Computed values

1. tetragonal calcium gold gallium germanide (CaAu2GaGe) (space group I4mm, #107), fixed CaRh2GaGe cell: DFT (LDA) electronic density of states near the Fermi level (within about 0.2 eV) 0.396 states/eV per atom
2. hexagonal Sb2Te (space group P-3m1, #164): DFT (LDA) electronic density of states near the Fermi level (within about 0.2 eV) 0.090 states/eV per atom
3. cubic calcium aluminum fluoride (CaAlF6) (space group Fm-3m, #225), under uniaxial strain of +1.5% in the [111] direction: TPSS electronic density of states near the Fermi level (within about 0.2 eV) 1.417 states/eV per atom
4. tetragonal gold indium antimonide (AuInSb2) (space group P4mm, #99): HISS+SOC electronic density of states near the Fermi level (within about 0.2 eV) 0.339 states/eV per atom
5. tetragonal tantalum molybdenum carbide (Ta4MoC4) (space group I4/m, #87): DFT (LDA) electronic density of states near the Fermi level (within about 0.2 eV) 0.251 states/eV per atom
6. hexagonal CdYZn4 intermetallic (space group P6/mmm, #191): HISS electronic density of states near the Fermi level (within about 0.2 eV) 0.377 states/eV per atom
7. trigonal Sn2GeSi5 (space group P3m1, #156): DFT (LDA) electronic density of states near the Fermi level (within about 0.2 eV) 0.102 states/eV per atom
8. orthorhombic H2Cl3 (space group Fdd2, #43): r²SCAN+D3(BJ) electronic density of states near the Fermi level (within about 0.2 eV) 0.472 states/eV per atom
9. orthorhombic Ca2Au intermetallic (space group Cmce, #64), +1% uniaxial deformation along [100], cell otherwise fixed: DFT (LDA) electronic density of states near the Fermi level (within about 0.2 eV) 0.802 states/eV per atom
10. rhombohedral AlLaPtAu intermetallic (space group R3m, #160): DFT-PBEsol electronic density of states near the Fermi level (within about 0.2 eV) 0.567 states/eV per atom, average electron speed at the Fermi level 5.683 10⁵ m/s, G_Hill 27.81 GPa, Young's modulus (Voigt–Reuss–Hill average) 76.46 GPa, elastic stiffness c11 159.1 GPa, elastic stiffness c12 81.76 GPa
11. Ir2InPb (space group P4/mmm): DFT-r2SCAN electronic density of states near the Fermi level (within about 0.2 eV) 0.335 states/eV per atom, average electron speed at the Fermi level 7.663 10⁵ m/s
12. cubic TiCu3 intermetallic (space group Pm-3m, #221), fixed TiPd3 cell: DFT-r2SCAN electronic density of states near the Fermi level (within about 0.2 eV) 1.268 states/eV per atom, average electron speed at the Fermi level 2.714 10⁵ m/s, DOS spin polarization near E_F 48.79 %, highest spin magnetic moment among all atomic sites 1.140 Bohr magnetons
13. tetragonal iron antimonide (FeSb2) (space group I4/mcm, #140): DFT-r2SCAN electronic density of states near the Fermi level (within about 0.2 eV) 0.462 states/eV per atom, DOS spin polarization near E_F -25.39 %, highest spin magnetic moment among all atomic sites 2.847 Bohr magnetons
14. VPd3 (space group Pm-3m), +2.4% biaxial strain in the (111) plane: DFT-r2SCAN (remark: not the ground state; doubtful) electronic density of states near the Fermi level (within about 0.2 eV) 0.884 states/eV per atom, average electron speed at the Fermi level 2.992 10⁵ m/s, DOS spin polarization near E_F 52.08 %
15. trigonal Ni2AuSn2 intermetallic (space group P3m1, #156), at a pressure of 9 GPa: DFT-HSE06 electronic density of states near the Fermi level (within about 0.2 eV) 0.278 states/eV per atom
16. CaRhNiGa2 (space group I-4m2): DFT-HSE06 electronic density of states near the Fermi level (within about 0.2 eV) 0.332 states/eV per atom